Within r²SCAN+rVV10, alfredopetrovite (Al2(SeO3)3·6H2O) is found to have a density of 2.60 g/cm³, an energy above competing phases of 2 meV/atom and a cohesive energy of 4.08 eV/atom.
Within r²SCAN+rVV10, Ti2Na2TeO8 [P4_32_12] is found to have a density of 3.80 g/cm³, an energy above competing phases of 50 meV/atom and a cohesive energy of 5.28 eV/atom.